Computed values

When a neutral sulfur monovacancy (VS) (site 2 of 2) in 4H-zinc monosulfide (under +2.4% of biaxial strain in the (0001) plane, 32-atom cell, S-rich) is calculated with DFT (PBE), the formation energy E_f is 3.65 eV. We ran PET-OMat-S (machine-learned potential) on a neutral hydrogen interstitial (H_i) in awaruite (Ni3Fe) (32-atom cell, Ni-rich) and found that its formation energy E_f is 0.11 eV. We ran DFT (PBE) on a neutral aluminum monovacancy (VAl) in LaYAl2O6 (lanthanum yttrium aluminum oxide) (space group R32, rhombohedral) (40-atom cell, from the pure elements) and found that its formation energy E_f is 11.60 eV. We ran DFT (r2SCAN) on a neutral germanium-on-silicon antisite defect (GeSi) (site 1 of 2) in SnSi7Ge8 (space group I-4m2, tetragonal) (32-atom cell, from the pure elements) and found that its formation energy E_f is -0.02 eV. When a neutral sulfur monovacancy (VS) in a sheet of tungsten(IV) sulfide (36-atom cell, S-rich) is calculated with PET-OMat-S (machine-learned potential), the formation energy E_f is 3.00 eV. When a neutral Ge-on-Si antisite (6-fold site) in GeSi5N8 (space group R-3m) (28-atom cell, from the pure elements) is calculated with TPSS (remark: doubtful: it includes the strain energy of another functional's geometry), the formation energy E_f is 2.97 eV. When a neutral hydrogen interstitial (H_i) in Cd2TiSnO6 (cadmium titanium tin oxide) (space group R3, rhombohedral) (40-atom cell, from the pure elements) is calculated with DFT (r2SCAN), the formation energy E_f is 1.17 eV. When a neutral aluminum-on-phosphorus antisite defect (AlP) in AlGaNP (space group R3m, rhombohedral) (28-atom cell, from the pure elements) is calculated with DFT (r2SCAN) (remark: doubtful: it includes the strain energy of another functional's geometry), the formation energy E_f is 2.40 eV. When a neutral cadmium-on-mercury antisite defect (CdHg) in CdHgSe2 (cadmium mercury selenide) (space group P3m1, trigonal) (36-atom cell, from the pure elements) is calculated with PBE+D4 (remark: doubtful: it includes the strain energy of another functional's geometry), the formation energy E_f is -0.79 eV. We ran PET-OMat-S (machine-learned potential) on a neutral native molybdenum interstitial (Mo_i) in TaMoS2Te2 (space group P-6m2, hexagonal) (24-atom cell, from the pure elements) (remark: doubtful: it includes the strain energy of another functional's geometry) and found that its formation energy E_f is 1.64 eV. When a neutral native oxygen interstitial (O_i) in WMoO4 (tungsten molybdenum oxide) (space group P-6m2, hexagonal) (24-atom cell, from the pure elements) is calculated with DFT (PBEsol) (remark: doubtful: it includes the strain energy of another functional's geometry), the formation energy E_f is 2.66 eV. We ran DFT (PBEsol) on a neutral C interstitial in Au (space group Fm-3m) (27-atom cell, from the pure elements) and found that its formation energy E_f is 4.42 eV. We ran DFT-LDA on a neutral scandium monovacancy (VSc) in ScGe2SbTe5 (space group P3m1, trigonal) (36-atom cell, from the pure elements) and found that its formation energy E_f is 4.36 eV. We ran rev-vdW-DF2 on a neutral Mo interstitial in MoSeTe (space group P-6m2) (under -0.75% of biaxial strain in the (0001) plane, 24-atom cell, from the pure elements) and found that its formation energy E_f is 3.18 eV. We ran DFT (PBE) on a neutral Al-on-Sc antisite in ScAlN2 (space group C2/m) (under +1% of biaxial strain in the (11-20) plane ({110} on the underlying cubic axes), 36-atom cell, from the pure elements) and found that its formation energy E_f is 1.58 eV. We ran PET-OMat-S (machine-learned potential) on a neutral hafnium monovacancy (VHf) in HfTaNb2N4 (hafnium tantalum niobium nitride) (space group Pmm2, orthorhombic) (32-atom cell, from the pure elements) and found that its formation energy E_f is 2.51 eV. When a neutral germanium monovacancy (VGe) (site 7 of 8) in Ge2Si (space group P3m1, trigonal) (36-atom cell, Si-rich) is calculated with DFT (PBEsol) (remark: doubtful: it includes the strain energy of another functional's geometry), the formation energy E_f is 3.19 eV. When a neutral native tin interstitial (Sn_i) in intermetallic Li3Ag3Sn2 (space group Pmm2, orthorhombic) (under -1% of biaxial strain in the (001) plane (on the ordered crystal's own axes), 32-atom cell, from the pure elements) is calculated with DFT (r2SCAN), the formation energy E_f is 1.73 eV. When a neutral copper interstitial (Cu_i) in Ba2SrO3 (barium strontium oxide) (space group P-3m1, trigonal) (24-atom cell, from the pure elements) is calculated with DFT (PBE), the formation energy E_f is 3.73 eV. When a neutral carbon monovacancy (VC) in calcium dicarbide (space group I4/mmm, tetragonal) (48-atom cell, Ca-rich) is calculated with DFT (r2SCAN), the formation energy E_f is 2.96 eV. When a neutral native antimony interstitial (Sb_i) in Pd2BiSb (palladium bismuth antimonide) (space group P-6m2, hexagonal) (32-atom cell, from the pure elements) is calculated with DFT (PBE), the formation energy E_f is 1.62 eV. We ran DFT (PBEsol) on a neutral indium-on-gallium antisite defect (InGa) in In2GaAlN4 (indium gallium aluminum nitride) (space group P3m1, trigonal) (32-atom cell, from the pure elements) and found that its formation energy E_f is 1.12 eV. When a neutral Al interstitial in dhcp Al (space group P63/mmc) (48-atom cell, from the pure elements) is calculated with PET-OMat-S (machine-learned potential), the formation energy E_f is 2.58 eV. When a neutral hydrogen interstitial (H_i) in A15 triniobium germanide (32-atom cell, Ge-rich) is calculated with WC (remark: doubtful: it includes the strain energy of another functional's geometry), the formation energy E_f is -0.55 eV.